Calculated properties

Compound & Symmetry & Functional & E_mix (ref. RbLiCdS2 and RbLiZnS2, both I-4m2) [meV atom⁻¹] \\
\hline
Rb3Li3Zn2CdS6 & F222 & HSE06 hybrid DFT & -1.866 \\